DFT results

orthorhombic iridium monosilicide (No. 62) (Ir excess of 0.2 at.%) was studied in r2SCAN + transition-state theory with r2SCAN vibrations (remark: this method missed its lab check on diffusion in compounds; the perfect crystal would probably distort at 0 K; the crystal distorts easily, so it may depend on the cell; may not be converged with the cell's size; a lower path may exist), where its Arrhenius activation energy at 300 °C of the net-transport (not tracer) diffusivity of Si (along b) equals 1.21 eV, its log10 of the net-transport (not tracer) diffusivity of Si in cm²/s at 100 °C (along b) equals -22.7, its log10 of the net-transport (not tracer) diffusivity of Si in cm²/s at 300 °C (along b) equals -17.0, its log10 of the net-transport (not tracer) diffusivity of Si in cm²/s at 400 °C (along b) equals -15.4, its prefactor of the net-transport (not tracer) diffusivity of Si (along b) equals 5e-07 cm²/s and its activation volume of the net-transport (not tracer) diffusivity of Si (along b) equals 0.78 atomic volumes. Within PBEsol + transition-state theory with r2SCAN vibrations, orthorhombic lutetium monosilicide (No. 63) (exactly stoichiometric) (remark: the same calculation in r2SCAN missed its lab check on diffusion in compounds; a lower path may exist) is found to have a Arrhenius activation energy at 300 °C of the net-transport (not tracer) diffusivity of Si (along c) of 3.03 eV, a log10 of the net-transport (not tracer) diffusivity of Si in cm²/s at 100 °C (along c) of -41.9, a log10 of the net-transport (not tracer) diffusivity of Si in cm²/s at 300 °C (along c) of -27.6 and a log10 of the net-transport (not tracer) diffusivity of Si in cm²/s at 400 °C (along c) of -23.7. Within RPBE + transition-state theory with r2SCAN vibrations, orthorhombic rhodium monosilicide (No. 62) (Rh excess of 0.2 at.%) (remark: the same calculation in r2SCAN missed its lab check on diffusion in compounds; a lower path may exist) is found to have a Arrhenius activation energy at 300 °C of the net-transport (not tracer) diffusivity of Si (along c) of 1.37 eV, a log10 of the net-transport (not tracer) diffusivity of Si in cm²/s at 100 °C (along c) of -24.0, a log10 of the net-transport (not tracer) diffusivity of Si in cm²/s at 300 °C (along c) of -17.5 and a log10 of the net-transport (not tracer) diffusivity of Si in cm²/s at 400 °C (along c) of -15.7. Mo5Si3 (I4/mcm) (0.2 at.% excess Mo) was studied in RPBE + transition-state theory with r2SCAN vibrations (remark: the same calculation in r2SCAN missed its lab check on diffusion in compounds; a lower path may exist), where its Arrhenius activation energy at 300 °C of the net-transport (not tracer) diffusivity of Si (in the basal plane) equals 4.58 eV, its log10 of the net-transport (not tracer) diffusivity of Si in cm²/s at 100 °C (in the basal plane) equals -63.8, its log10 of the net-transport (not tracer) diffusivity of Si in cm²/s at 300 °C (in the basal plane) equals -42.5 and its log10 of the net-transport (not tracer) diffusivity of Si in cm²/s at 400 °C (in the basal plane) equals -36.4. orthorhombic titanium disilicide (No. 63) (exactly stoichiometric) was studied in r2SCAN + transition-state theory with r2SCAN vibrations (remark: this method missed its lab check on diffusion in compounds; leaves out a mechanism that could be faster; a lower path may exist), where its Arrhenius activation energy at 300 °C of the net-transport (not tracer) diffusivity of Si (along a) equals 1.85 eV, its log10 of the net-transport (not tracer) diffusivity of Si in cm²/s at 100 °C (along a) equals -26.3, its log10 of the net-transport (not tracer) diffusivity of Si in cm²/s at 300 °C (along a) equals -17.6, its log10 of the net-transport (not tracer) diffusivity of Si in cm²/s at 400 °C (along a) equals -15.2, its prefactor of the net-transport (not tracer) diffusivity of Si (along a) equals 0.05 cm²/s and its activation volume of the net-transport (not tracer) diffusivity of Si (along a) equals 0.64 atomic volumes. orthorhombic hafnium monosilicide (No. 62) (Si excess of 0.2 at.%) was studied in RPBE + transition-state theory with r2SCAN vibrations (remark: the same calculation in r2SCAN missed its lab check on diffusion in compounds; a lower path may exist), where its Arrhenius activation energy at 300 °C of the net-transport (not tracer) diffusivity of Si (along a) equals 3.95 eV, its log10 of the net-transport (not tracer) diffusivity of Si in cm²/s at 100 °C (along a) equals -54.8, its log10 of the net-transport (not tracer) diffusivity of Si in cm²/s at 300 °C (along a) equals -36.2 and its log10 of the net-transport (not tracer) diffusivity of Si in cm²/s at 400 °C (along a) equals -31.1. Within r2SCAN + transition-state theory with r2SCAN vibrations, orthorhombic Ru2Si (No. 62) (Si excess of 0.2 at.%) (remark: this method missed its lab check on diffusion in compounds; a lower path may exist) is found to have a Arrhenius activation energy at 300 °C of the net-transport (not tracer) diffusivity of Si (along b) of 2.11 eV, a log10 of the net-transport (not tracer) diffusivity of Si in cm²/s at 100 °C (along b) of -34.5, a log10 of the net-transport (not tracer) diffusivity of Si in cm²/s at 300 °C (along b) of -24.5, a log10 of the net-transport (not tracer) diffusivity of Si in cm²/s at 400 °C (along b) of -21.8, a prefactor of the net-transport (not tracer) diffusivity of Si (along b) of 1e-06 cm²/s and an activation volume of the net-transport (not tracer) diffusivity of Si (along b) of 0.93 atomic volumes.